First-principles data

3C-silicon carbide, Au_Si center, 3C polytype, charge +1, spin 1, about C1 symmetry by PBEsol on HSE06 geometries (remark: the ground state is unsure) -> total gold spin population 0.34 electrons, total carbon spin population 1.41 electrons, total silicon spin population 0.24 electrons